First-principles data

Fe5Ni (100) in Cmmm, no. 65 (8.1 Å thick) was studied in PBE, where its density of states within about 0.2 eV of the Fermi level equals 0.877 states/eV per atom, its spin polarisation near the Fermi level equals -67.70 % and its largest spin moment on one atom equals 2.836 μB.